Simulation summary

r²SCAN predicts that an O atom (bonded to 1 In and 2 Ga; 3.77 Å from the defect) at interstitial H (charge -1; as a hydroxyl; nearest metals Ga at 2.3 Å, In at 2.6 Å, In at 2.8 Å, Ga at 3.0 Å and In at 3.3 Å) in amorphous indium gallium oxide with an atomic In:Ga ratio of 3:1 (remark: such values missed their lab check; a learned potential made the glass; the structure isn't a minimum in HSE06; it may ionize in a larger cell; metals trap two of the electrons, and in HSE06 such forms are almost never as stable as charge +1; includes a lasting rearrangement of the glass) has a quadrupole coupling C_Q of ¹⁷O of 3.93 MHz and a field-gradient asymmetry η of 0.22.
r²SCAN predicts that an O atom (bonded to 1 Ga and 3 Zn; 3.60 Å from the defect) at an O vacancy holding two H (charge +2; as one H on metal and a hydroxyl; the missing O was bonded to 2 Ga and 1 Zn; nearest metals Zn at 1.7 Å, Ga at 1.8 Å, Ga at 3.0 Å, Ga at 3.1 Å and Ga at 3.6 Å) in amorphous gallium zinc oxide with an atomic Ga:Zn ratio of 1:1 (remark: such values missed their lab check; a learned potential made the glass; includes a lasting rearrangement of the glass) has a quadrupole coupling C_Q of ¹⁷O of -3.36 MHz and a field-gradient asymmetry η of 0.85.
LAK on r2SCAN geometries predicts that an O atom (bonded to 4 Zn at 1.90 to 2.32 Å) in amorphous Ga-Zn oxide (Ga:Zn = 1:5) (defect-free, quenched sample 3) (remark: such values missed their lab check; a learned potential made the glass) has a quadrupole coupling C_Q of ¹⁷O of 2.60 MHz.
LAK on r2SCAN geometries gives an O atom (bonded to 3 Ga; 2.73 Å from the defect) at an O vacancy holding one H (charge +1; as H on metal; the missing O was bonded to 3 Ga; nearest metals Ga at 1.8 Å, Ga at 1.9 Å, Ga at 2.8 Å, Ga at 3.5 Å and Ga at 3.7 Å) in amorphous Ga-Zn oxide (Ga:Zn = 2:1) (remark: such values missed their lab check; a learned potential made the glass; includes a lasting rearrangement of the glass) a quadrupole coupling C_Q of ¹⁷O of 6.08 MHz.
r2SCAN with semicore states gives an O atom (bonded to 4 In at 2.11 to 2.39 Å) in amorphous In-Ga-Zn oxide (In:Ga:Zn = 5:1:6) (defect-free, quenched sample 6) (remark: such values missed their lab check; a learned potential made the glass) a quadrupole coupling C_Q of ¹⁷O of -3.37 MHz.
LAK on r2SCAN geometries gives an O atom (bonded to 1 In and 2 Ga; 3.08 Å from the defect) at an O vacancy (charge 0; the missing O was bonded to 2 In and 2 Ga; nearest metals Ga at 1.3 Å, In at 1.9 Å, In at 2.2 Å, Ga at 2.6 Å and Ga at 3.6 Å) in amorphous indium gallium oxide with an atomic In:Ga ratio of 1:1 (remark: such values missed their lab check; a learned potential made the glass) a quadrupole coupling C_Q of ¹⁷O of 5.85 MHz.
r²SCAN gives an O atom (bonded to 2 In and 2 Zn; 2.67 Å from the defect) at an O vacancy (charge +2; the missing O was bonded to 2 In and 2 Zn; nearest metals Zn at 2.3 Å, In at 2.4 Å, In at 2.4 Å, Zn at 2.7 Å and In at 3.8 Å) in amorphous indium zinc oxide with an atomic In:Zn ratio of 5:1 (remark: such values missed their lab check; a learned potential made the glass; the sign means little, as η is near 1) a quadrupole coupling C_Q of ¹⁷O of 1.39 MHz and a field-gradient asymmetry η of 0.94.
HSE06 on r2SCAN geometries predicts that an O atom (bonded to 3 In and 1 Zn; 2.65 Å from the defect) at interstitial H (charge +1; as a hydroxyl; nearest metals In at 2.7 Å, Zn at 2.7 Å, Zn at 2.8 Å, In at 2.8 Å and In at 2.9 Å) in amorphous In-Ga-Zn-O (In:Ga:Zn = 4:1:1) (remark: such values missed their lab check; a learned potential made the glass) has a quadrupole coupling C_Q of ¹⁷O of 3.46 MHz.
HSE06 on r2SCAN geometries gives an O atom (bonded to 1 In and 2 Ga; 2.60 Å from the defect) at interstitial H (charge +1; as a hydroxyl; nearest metals Ga at 2.4 Å, Ga at 2.6 Å, Ga at 2.9 Å, Ga at 2.9 Å and In at 3.1 Å) in amorphous indium gallium oxide with an atomic In:Ga ratio of 1:5 (remark: such values missed their lab check; a learned potential made the glass; includes a lasting rearrangement of the glass; the sign means little, as η is near 1) a quadrupole coupling C_Q of ¹⁷O of -5.61 MHz.
r2SCAN with semicore states predicts that an O atom (bonded to 2 In, 1 Ga and 1 Zn at 1.94 to 2.53 Å) in amorphous In-Ga-Zn oxide (In:Ga:Zn = 3:2:1) (defect-free, quenched sample 7) (remark: such values missed their lab check; a learned potential made the glass) has a quadrupole coupling C_Q of ¹⁷O of 3.22 MHz.
r²SCAN gives an O atom (bonded to 1 In and 3 Ga; 3.82 Å from the defect) at interstitial H (charge +1; as a hydroxyl; nearest metals Zn at 2.3 Å, Ga at 2.6 Å, In at 2.6 Å, In at 2.7 Å and Ga at 2.9 Å) in amorphous In-Ga-Zn-O (In:Ga:Zn = 2:3:1) (remark: such values missed their lab check; a learned potential made the glass) a quadrupole coupling C_Q of ¹⁷O of 3.86 MHz and a field-gradient asymmetry η of 0.04.
r²SCAN gives an O atom (bonded to 1 Ga and 2 Zn; 3.18 Å from the defect) at interstitial H (charge -1; as H on metal; nearest metals Zn at 1.6 Å, Zn at 2.0 Å, Zn at 2.7 Å, Zn at 2.9 Å and Zn at 3.0 Å) in amorphous gallium zinc oxide with an atomic Ga:Zn ratio of 1:2 (remark: such values missed their lab check; a learned potential made the glass; usually not the lowest form at this charge; includes a lasting rearrangement of the glass) a quadrupole coupling C_Q of ¹⁷O of 4.16 MHz and a field-gradient asymmetry η of 0.17.